First-principles data

| formula | case | functional | remark | result |
|---|---|---|---|---|
| a-InGaZnO4 at a low density of 4.75 g/cm³ | Ga atom (bonded to 4 O; 3.74 Å from the defect) at interstitial H (charge -1; as a hydroxyl; nearest metals Zn at 2.6 Å, In at 2.8 Å, In at 2.8 Å, Zn at 2.9 Å and Zn at 3.1 Å) | r²SCAN | such values missed their lab check; a learned potential made the glass; it may ionize in a larger cell; metals trap two of the electrons, and in HSE06 such forms are almost never as stable as charge +1 | quadrupole coupling C_Q of ⁷¹Ga -17.8 MHz; field-gradient asymmetry η 0.71 |
| amorphous Ga2O3 | Ga atom (bonded to 5 O at 1.86 to 2.03 Å), pristine structure from quench run 4 | LAK on r²SCAN geometries | such values missed their lab check; a learned potential made the glass | quadrupole coupling C_Q of ⁷¹Ga 11.5 MHz |